DFT results

[RPBE on r2SCAN+rVV10 geometries] one Nb atom on a free-standing trigonal-prismatic (1H) WS2 monolayer lacking one S atom in the upper face and the S atom directly beneath it (remark: the same calculation in r2SCAN+rVV10 missed its lab check): E_bind at the most favourable binding site, free-atom reference, positive when bound = 4.23 eV, transition-state energy relative to the isolated atom, for passage through the sheet = 0.23 eV, relative energy of the deepest site (zero: adatom on pristine sheet) = -2.64 eV, energy change from an adatom on the pristine sheet to the transition state for crossing the sheet = 1.82 eV
[r²SCAN] an O vacancy near the interface of amorphous HfO2 on amorphous InGaZnO4, 0.8 Å into the amorphous HfO2 from interface 1, at a site bonded to 1 Ga + 2 Hf + 1 Zn (remark: one site in one model; one charge is only metastable; a nearby site is lower; a lower state of another sort isn't counted; includes a wider rearrangement of the stack; not converged with the cell's size; a lower structure may be missing; the same calculation in HSE06 missed its lab check): thermodynamic transition level ε(+2/0) relative to the valence band maximum of amorphous InGaZnO4 = 2.90 eV
[RPBE//rev-vdW-DF2] Langmuir–Hinshelwood step SiH4* + F* → SiH3* + HF* on the (110) surface of Mo precovered with 7.1 F per nm², in-plane cell area 1.12 nm² (remark: not checked against measurements; the layer rearranges into a higher form than its reference, and a lower one may exist; an adsorbed state may be short-lived; it may split as it lands): reaction energy with each species adsorbed separately = 0.68 eV
[RPBE//rev-vdW-DF2] *CH3CHCHC → *CH3CCHC + *H over Co(0001): forward activation barrier from the adsorbed reactant = 0.60 eV
[rev-vdW-DF2] Zn(C2H5)(acac) surface species on the (111) facet of Ir, acac: acetylacetonate (remark: this method missed its lab check): E_ads (negative if bound) = -2.56 eV, formation energy (reference phases: Zn(s), CH4(g), H2O(g), H2(g)) = 4.40 eV
[HSE] an O vacancy in a stack of amorphous SiO2 between W(110) electrodes with 1.8 more O per nm², 6.0 Å from the electrode's outer plane at interface 2, in the amorphous SiO2, at a site bonded to 2 Si, 8.8×10¹³ per cm² (remark: one site in one model; not checked against measurements): defect formation energy at the electrode Fermi level, referenced to O2 molecules = 5.44 eV, ΔE_scav for O from this site to an interstitial position in the bulk-like part of the electrode (< 0 favourable) = 6.30 eV, O transfer energy from this site to the nearer interface (negative = favourable) = 1.64 eV
[ωB97M-V//ωB97X-D3(BJ)] dissociative ionization of gas-phase CoF4 by electron impact to give CoF3⁺ + F + 2e⁻ (remark: not checked against measurements; a ground state's spin is unsure): reaction threshold energy from thermochemistry at 0 K = 14.84 eV
[r2SCAN ΔSCF on r2SCAN+rVV10 geometries] α-quartz SiO2(0001) with 9.7 geminal silanols per nm², Cl atom (bonded to B; one of 3 alike) of intact adsorbed BCl3, coverage 0.70 per nm² (remark: not checked against measurements): Cl 2p3/2 binding energy shift relative to Cl bonded to B in gas-phase BCl3 = -2.01 eV, initial-state contribution to the Cl 2p3/2 core-level shift relative to Cl bonded to B in gas-phase BCl3 = -1.10 eV, core-hole screening part of the Cl 2p3/2 CLS relative to Cl bonded to B in an isolated BCl3 molecule = -0.91 eV
[binary-encounter-Bethe (BEB) theory on Hartree-Fock orbitals with an ωB97M-V threshold] gaseous IrOI, name: iodooxoiridium (remark: not checked against measurements; its ionization threshold is unsure; Hartree-Fock's electronic state may differ from DFT's; a ground state's spin is unsure; spin-contaminated): total electron-impact ionization cross section at the peak = 11.0 Å², electron energy at the ionization cross section maximum = 71 eV
[PBE0-D3(BJ)//ωB97X-D3(BJ)] gas-phase dissociative electron attachment e⁻ + YMeCl2 → YCl2 + CH3⁻ (remark: not checked against measurements): reaction threshold energy from thermochemistry at 0 K = 2.89 eV
[HISS] β-Si3N4, Ga_Si center, N↑ − N↓ equivalent to 1 μB at q = 0 and 0 μB at q = -1 (remark: this method missed its lab check): (0/-1) level relative to the valence band maximum = 1.07 eV, (0/-1) level's depth below the conduction band minimum = 5.55 eV
[r2SCAN-D4//ωB97X-D3(BJ)] gas-phase reaction Al(CH3CH(CH3)O)(CH3)2 + Si(O)(OSiH3)2 → Al(OSi(OSiH3)2(OCH(CH3)2))(CH3)2, second reactant: a molecular model of a silanone, which is an Si=O; surface modeled: silica (remark: not checked against measurements; the new group bends back onto the metal, which a surface may not allow): ΔHr(T = 298 K) = -338.9 kJ mol⁻¹
[HSE06 (partly with r2SCAN force constants) + T-matrix and Boltzmann transport] diamond cubic Si, Au_i center, q = +1, defect density 1×10²⁰ cm⁻³, without phonon-carrier scattering (remark: the same calculation in r2SCAN missed its lab check on dopants that give free carriers; from a small supercell, whose images affect the defect strongly; rough, as an atom is too loosely held to be harmonic): mean defect-induced phonon scattering rate at 1 THz = 1.7 ns⁻¹, mean defect-induced phonon scattering rate at 1.5 THz = 27 ns⁻¹, mean defect-induced phonon scattering rate at 2 THz = 610 ns⁻¹, mean defect-induced phonon scattering rate at 3 THz = 46 ns⁻¹, mean defect-induced phonon scattering rate at 4 THz = 130 ns⁻¹, mean defect-induced phonon scattering rate at 6 THz = 120 ns⁻¹
[harmonic transition-state theory on optB88-vdW//rev-vdW-DF2] formation of ring-opened BBB* from cyclo[BBB]* on ruthenium (10-15) (remark: the same calculation in rev-vdW-DF2 missed its lab check on barriers): lg(k_fwd/s⁻¹) at 200 °C = 10.6, lg(k_fwd/s⁻¹) at 300 °C = 11.1, lg(k_fwd/s⁻¹) at 400 °C = 11.4, log10 of the reverse rate coefficient in s⁻¹ at 300 °C = 5.3
[r2SCAN + SOC] RuSb (Pnma, no. 62) (remark: not checked against measurements): total Fermi surface area, summed over both spins = 24.1 Å⁻², average carrier speed at the Fermi level = 3.50 ×10⁵ m/s, g(EF), electronic density of states per atom at the Fermi level = 0.995 states/(eV atom)
[HSE] rutile (TiO2), H_i center, charge 0, spin 1/2, about C1 symmetry, nucleus: Ti with 6 O at 1.97 to 2.12 Å, with the most spin (remark: hardly checked against measurements for such a metal; much of the isotropic part may be the PAW potential's error; the orbital term is left out, and may be large): ⁴⁷Ti isotropic hyperfine coupling constant = 32.9 MHz